First-principles data

Task: estimate the r2SCAN+rVV10 result for In4TeSe2 (Pnnm).
Answer: theoretical band gap 0.18 eV

Task: estimate the r2SCAN+U result for Mg2VO3 (Immm).
Answer: mean atomic volume 9.6 A^3/atom

Task: estimate the HSE06 result for Ba3GaN3 (P6_3/m).
Answer: theoretical min. direct gap 1.28 eV

Task: estimate the r2SCAN+U result for BiMnTiO5 (Pbam).
Answer: bulk modulus 128 GPa

Q: What does r2SCAN+rVV10 give for Zn3Al5SiSb3Te4 (Pm)?
A: The mean atomic volume is 28.0 A^3/atom.

Task: estimate the r2SCAN, with independent particles result for TaVP4 (Cm) (gap: HSE06).
Answer: absorber thickness for OD = 3 at λ = 193 nm 37 nm, thin-film refractive index (n) at λ = 193 nm 1.96 and k_film(193 nm) 2.82

Task: estimate the Boltzmann transport at a constant relaxation time (r2SCAN's bands fitted to HSE06's, with spin-orbit coupling) result for Li3ScTi4Co2Ni3Ge5 (P1).
Answer: hole transport effective mass at 600 K and a carrier density of 10²¹ cm⁻³ 1.73 m0, CRTA Seebeck coefficient α at a p-type doping level of 10²¹ cm⁻³ and 600 K 182 μV K⁻¹ and n-type Fermi surface complexity factor N_v*K* (10²¹ cm⁻³, 600 K) 1.5

Q: What does r²SCAN give for the Li2PtO3(131) surface (Fddd)?
A: The surface energy γ is 1.60 J m-2.